{"formula": "La6Mg23Bi", "sg": "Fm-3m, cubic", "xc": "r²SCAN", "ΔH_f [eV/atom]": -0.2}
{"formula": "Sr2PaNpO6", "sg": "P21/c, monoclinic", "xc": "r2SCAN+U", "average volume per atom [Å3/atom]": 16}